DFT results

Formula  Theory  Result
Au₂O₃(110) (Fdd2) with an AlGaAs₂(100) (P4̄m2) [zincblende (110)] overlayer  r2SCAN+rVV10  shortest nearest-neighbor distance across the interface 1.71 angstrom
BN(0001) (P6₃/mmc) with a Cr(100) (Im3̄m) overlayer  r2SCAN+rVV10  shortest nearest-neighbor distance across the interface 2.28 angstrom; interface dipole Δ 1.40 eV
P42/mnm TaO2(110) on I41/a SrAu2O4(112)  r2SCAN+rVV10  shortest nearest-neighbor distance across the interface 1.77 angstrom; interface dipole Δ -1.60 eV
Sr₂Ta₂O₇(010) (Cmcm) with a RhTe(101̄0) (P6₃/mmc) overlayer  r2SCAN+rVV10  shortest nearest-neighbor distance across the interface 3.48 angstrom; interface dipole Δ -0.18 eV
InGaSb₂(100) (P4̄m2) [zincblende (110)] with a CuAl₂(211) (I4/mcm) overlayer  r2SCAN+rVV10  shortest nearest-neighbor distance across the interface 2.53 angstrom; interface dipole Δ -0.04 eV
MnPS₃(001) (C2/m) with a NiSb(0001) (P6₃/mmc) overlayer  r2SCAN+rVV10  shortest nearest-neighbor distance across the interface 2.11 angstrom; interface dipole Δ -0.08 eV
Si₂N₂O(110) (Cmc2₁) with a TiSi₂(010) (Cmcm) overlayer  r2SCAN+rVV10  shortest nearest-neighbor distance across the interface 1.96 angstrom; interface dipole Δ -0.79 eV
PbTe(100) (Fm3̄m) with a LaAlO₃(011̄2) (R3̄c) overlayer  r2SCAN+rVV10  shortest nearest-neighbor distance across the interface 2.24 angstrom
MoS₂(0001) (R3m) with a PtSn(101̄0) (P6₃/mmc) overlayer  r2SCAN+rVV10  shortest nearest-neighbor distance across the interface 2.81 angstrom; interface dipole Δ -0.24 eV
HfO₂(111̄) (P2₁/c) with a Tl(101̄1) (P6₃/mmc) overlayer  r2SCAN+rVV10  shortest nearest-neighbor distance across the interface 2.49 angstrom; interface dipole Δ -0.22 eV
BaAu₂P₄(001) (Fddd) with a PbCl₂(100) (Pnma) overlayer  r2SCAN+rVV10  shortest nearest-neighbor distance across the interface 2.85 angstrom
AlAs(100) (F4̄3m) with a PtGe(001) (Pnma) overlayer  r2SCAN+rVV10  shortest nearest-neighbor distance across the interface 2.40 angstrom; interface dipole Δ 0.07 eV
LiZnP(110) (F4̄3m) with a Ni₃Se₂(101̄1) (R32) overlayer  r2SCAN+rVV10  shortest nearest-neighbor distance across the interface 2.28 angstrom; interface dipole Δ 1.07 eV
Al₅C₃N(0001) (P6₃/mmc) with a FeNi(101) (P4/mmm) overlayer  r2SCAN+rVV10  shortest nearest-neighbor distance across the interface 2.20 angstrom; interface dipole Δ 1.69 eV
BaMg₂As₂(0001) (P3̄m1) with a TiSi₂(111) (Fddd) overlayer  r2SCAN+rVV10  shortest nearest-neighbor distance across the interface 2.50 angstrom; interface dipole Δ 1.40 eV
InSe(0001) (R3m) with a TiB(001) (Pnma) overlayer  r2SCAN+rVV10  shortest nearest-neighbor distance across the interface 2.01 angstrom; interface dipole Δ -1.33 eV